Simulation summary

Formula & Space group & Functional & Result \\
\hline
VAlNAs & P3m1 & DFT (PBEsol) & D$_{calc}$ 4.446 g/cm3; mean NN distance 2.045 Å; unit-cell edge length a 3.502 Å; unit-cell edge length c 5.868 Å; average of the 3 shortest interatomic distances from the V site 2.037 Å \\
CaPb$_2$P$_2$ & P$\bar{3}$m1 & DFT (PBEsol) & D$_{calc}$ 6.426 g/cm3; mean NN distance 2.781 Å; unit-cell edge length a 4.037 Å; unit-cell edge length c 9.456 Å; average of the 7 shortest interatomic distances from the Pb site 3.394 Å \\